Simulation summary

PBEsol on r²SCAN geometries run on AlN (aluminum nitride) [P63mc], I_2 stacking fault on (0001), normal strain of −3% across the plane (negative = compressive), σ_⊥ held at the resulting value and its work included finished: electron potential energy discontinuity at the fault, positive if higher on the cation-face side = -0.766 eV
PBEsol on r²SCAN geometries run on CdTe (cadmium telluride) [F-43m], four-layer hexagonal inclusion on (111), both boundaries taken together finished: electron potential energy discontinuity at the fault, positive if higher on the cation-face side = 0.017 eV
HSE06 on r²SCAN geometries run on SiC [P63mc], single Shockley stacking fault (4,2) on (0001), 6H polytype, Zhdanov numbers counted towards the Si face, under 3% tensile strain along the plane's normal, counting the work against that constant stress finished: electron potential energy discontinuity at the fault, positive if higher on the cation-face side = 0.000 eV
LDA on r²SCAN geometries run on ZnTe [F-43m], intrinsic stacking fault on (111), under 2% compressive biaxial strain in the plane finished: electron potential energy discontinuity at the fault, positive if higher on the cation-face side = -0.035 eV
PBEsol on r²SCAN geometries run on GaSb (gallium antimonide) [F-43m], (111) ISF, biaxially stretched by 2% in the plane finished: electron potential energy discontinuity at the fault, positive if higher on the cation-face side = -0.008 eV
PBEsol on r²SCAN geometries run on AlAs (aluminum arsenide) [F-43m], extrinsic (extra-plane) stacking fault on (111) finished: electron potential energy discontinuity at the fault, positive if higher on the cation-face side = 0.048 eV
HSE06 on r²SCAN geometries run on InSb (indium antimonide) [F-43m], four-layer hexagonal inclusion on (111), both boundaries taken together (remark: the cell has little or no gap) finished: electron potential energy discontinuity at the fault, positive if higher on the cation-face side = 0.004 eV
PBEsol on r²SCAN geometries run on BAs (boron arsenide) [F-43m], CTB on (111), rotational twin finished: electron potential energy discontinuity at the fault, positive if higher on the cation-face side = -0.028 eV
LDA on r²SCAN geometries run on ZnS [P63mc], extrinsic stacking fault on (0001) finished: electron potential energy discontinuity at the fault, positive if higher on the cation-face side = -0.011 eV
HSE06 on r²SCAN geometries run on InP (indium phosphide) [P63mc], embedded four-layer slab with cubic stacking on (0001), both boundaries taken together finished: electron potential energy discontinuity at the fault, positive if higher on the cation-face side = -0.068 eV
HSE06 on r²SCAN geometries run on CdSe (cadmium selenide) [P63mc], (0001) I1 intrinsic stacking fault finished: electron potential energy discontinuity at the fault, positive if higher on the cation-face side = -0.028 eV
LDA on r²SCAN geometries run on BN (boron nitride) [F-43m], (111) ISF finished: electron potential energy discontinuity at the fault, positive if higher on the cation-face side = 0.075 eV
HSE06 on r²SCAN geometries run on BeTe (beryllium telluride) [F-43m], extrinsic (extra-plane) stacking fault on (111) finished: electron potential energy discontinuity at the fault, positive if higher on the cation-face side = -0.041 eV
PBEsol on r²SCAN geometries run on InAs [F-43m], intrinsic stacking fault on (111), under 2% compressive biaxial strain in the plane finished: electron potential energy discontinuity at the fault, positive if higher on the cation-face side = 0.007 eV
HSE06 on r²SCAN geometries run on AlSb (aluminum antimonide) [F-43m], (111) ISF finished: electron potential energy discontinuity at the fault, positive if higher on the cation-face side = 0.008 eV
PBEsol on r²SCAN geometries run on GaN [F-43m], extrinsic stacking fault on (111) finished: electron potential energy discontinuity at the fault, positive if higher on the cation-face side = 0.164 eV